amorphous GeS2, reaction Ge-S + HF → Ge-F + H-S of one molecule with one Ge-S bond, at one 2.25 Å bond picked for a low transition state, with the attacked Ge bonded to 4 S, and the leaving S to 2 Ge at an angle of 104° to the bond, with the molecule beside it, before it reacts
functional: r2SCAN+rVV10
remark: a learned potential made the glass; other bonds change too
net Bader charge of the germanium atom under attack: 1.35 e
net atomic charge of the leaving S from Bader analysis: -0.69 e
net atomic charge of the molecule's F from Bader analysis: -0.80 e
Bader charge of the transferred hydrogen: 0.73 e

a-GeO2, reaction Ge-O + H2 → Ge-H + H-O of one molecule with one Ge-O bond, final state, one representative site with initial d(Ge–O) = 1.74 Å and ∠Ge–O–Ge = 126°, attacked Ge neighbors 4 O, leaving O neighbors 2 Ge
functional: r2SCAN+rVV10
remark: a learned potential made the glass; reducing the cations instead may be far more favourable
net Bader charge of the germanium atom under attack: 2.23 e
net atomic charge of the leaving O from Bader analysis: -1.26 e
QTAIM charge of the molecule's attacking H atom: -0.31 e
Bader charge of the transferred hydrogen: 0.66 e